1. NaLaZr$_{2}$O$_{6}$ in Pmma, +3.6% biaxial strain in the (010) plane: r2SCAN lattice constant a 5.975 Å, lattice constant b 7.988 Å, lattice constant c 5.937 Å, density 5.161 g/cm³, mean distance to the nearest neighbour 2.170 Å, shortest distance from O to its first shell of neighbours 2.021 Å
2. ScInGa$_{2}$O$_{6}$ in R3: PBEsol theoretical band gap 2.83 eV
3. GaPbO2 in P63/mmc: PBE volume 20.3 Å³/atom
4. Ti$_{2}$N$_{2}$O in Cmc2$_{1}$: PBEsol mean electron mass 0.92 m_e
5. KYSn2O6 in P4/mmm, on the lattice of KYTi2O6: PBEsol mean distance to the nearest neighbour 2.071 Å, mean distance from the Sn site to its 6 nearest neighbours 1.945 Å
6. Sc$_{2}$InN$_{3}$ in P$\bar{3}$m1, +2% biaxial strain in the (10-10) plane, other dimensions held: PBEsol static permittivity 58.4
7. TiWGe$_{2}$Si$_{2}$ in C2: MACE-MPA-0 (machine-learned potential) (remark: without LO-TO splitting) top optical phonon 356 cm-1
8. GaAlNSb in P3m1: PBE density of states at the Fermi level 0.398 states/eV per atom